When Fe3 Ta2 V1 in R-3m is calculated with PBEsol+DMFT, the largest lasting moment of a d shell in the paramagnet is 0.431 μB, the largest instantaneous moment of a d shell is 1.817 μB and the mass enhancement of the quasiparticles is 1.364.